Simulation summary

rhombohedral LuZnPO (R-3m) by r2SCAN+rVV10 -> net magnetic moment 0.0 μB per atom
monoclinic Li2CuO3 (C2/m) by r2SCAN+U+rVV10 (remark: the magnetic order is undecided) -> net magnetic moment 0.2 μB per atom
rhombohedral Cu3GeO4 (R3m) by r2SCAN (remark: the magnetic order is undecided) -> net magnetic moment 0.1 μB per atom
monoclinic MgAl2Si6 (Pm) by r2SCAN -> net magnetic moment 0.0 μB per atom